Computed values

Task: estimate the r2SCAN with spin–orbit coupling result for hole-type charge carriers in CaB₂S₃O₁₃ in P2₁/m (remark: The holes are so heavy that they may hop rather than move in bands, which the calculation assumes).
Answer: thermopower at 300 K for a doping level of 1e+18 cm⁻³ 748 uV/K, thermopower at 300 K for a doping level of 1e+19 cm⁻³ 550 uV/K, thermopower at 300 K for a doping level of 1e+20 cm⁻³ 352 uV/K and thermopower at 300 K for a doping level of 1e+21 cm⁻³ 157 uV/K

Task: estimate the r2SCAN with spin–orbit coupling result for hole-type charge carriers in Ag₂SeF₆ in C2/m.
Answer: thermopower at 300 K for a doping level of 1e+18 cm⁻³ 584 uV/K, thermopower at 300 K for a doping level of 1e+19 cm⁻³ 387 uV/K, thermopower at 300 K for a doping level of 1e+20 cm⁻³ 198 uV/K and thermopower at 300 K for a doping level of 1e+21 cm⁻³ 63 uV/K